crystal  symmetry  system  functional  remark  result
Hg5SeTe4  I-4  -  DFT (PBEsol)  -  V/N 33.5 Å3/atom
RuV3(110) surface  Fm-3m  film 6.3 angstroms in thickness  HSE06 hybrid DFT  -  theoretical bandgap 0.00 eV
Co4PtNi2  R3m  (11-20) surface, 3.8 Å film  EV93  -  theoretical bandgap 0.00 eV
Ni2BaGe  P63/mmc  -  r2SCAN-L  -  DOS within ~0.2 eV of EF 0.775 states/eV per atom
Sn3Co2(0001) surface  P63/mmc  film 12.6 angstroms in thickness  HISS  -  work function 4.38 eV
PdIr2Y3  Cmmm  -  PBEsol+DMFT  -  largest persistent d-electron local moment in the paramagnet 0.000 μB; largest instantaneous d-electron local moment 0.732 μB
AgCu4Zn5  P4/mmm  (110) surface, 8.1 Å film  SG4  -  work function 4.44 eV
ScBaAs(101) surface  P4/nmm  film 11.9 angstroms in thickness  HSE06 hybrid DFT  -  theoretical bandgap 0.00 eV
MnInF3(100) surface  C2/m  film 21.6 angstroms in thickness  LDA+U  not the ground state  magnetization M 1.00 μ_B/atom
Pt3Ir3V2  P-6m2  -  vdW-DF-C09  -  DOS within ~0.4 eV of EF 0.864 states/eV per atom
Ta2Nb9  C2/m  (001) surface, 12.4 Å film  r2SCAN meta-GGA  -  surface energy per unit area 2.67 J m⁻²
Al4Zr8CN3  P-3m1  fluorine replacing nitrogen (site 2 of 2), 1/9 substitution  r2SCAN+D3(BJ)-ATM  -  energy of substitution 1.06 eV
SnFe5  P2/m  -  DFT-LDA  -  theoretical bandgap 0.00 eV
Ga3PtY3  P-1  germanium replacing gallium (next to 1 Ga and 3 Pt), 1/12 substitution  HSE06 hybrid DFT  -  energy of substitution -0.28 eV
Yb2O2S  P-3m1  -  MACE-MPA-0 (machine-learned potential)  doubtful: it relaxed to a cell whose proportions differ from the given one's by over 8%  V/N 18.2 Å3/atom
Rh2P2SeS  P21  -  HSE03  -  median photon energy of the optical transitions 3.938 eV